Computed values

formula	space group	theory	formation energy from the elements [eV/atom]
LaNiAu	No. 14	r2SCAN	-0.57
SrPd4Sb2	No. 136	r2SCAN	-0.67
CaLa3Zn3	Cmmm	r2SCAN	-0.23
SbS8Cl3	P-1	r²SCAN+rVV10	-0.37
Li2CuFeO4	No. 10	r²SCAN+U	-1.58
LiCuFeO4	Imma	r²SCAN+U	-1.28
C12H13ClN2O4	P-1	r²SCAN+rVV10	-0.38
GdSc2Se4	P2/m	r²SCAN+rVV10	-2.03
C4H10Hg2O6P2	No. 14	r²SCAN+rVV10	-0.84
IrZn2Al	I4/mmm	r2SCAN	-0.45
Y2ZrGa2	No. 127	r2SCAN	-0.55
Fr2MnBr4	No. 11	r²SCAN+U+rVV10	-1.70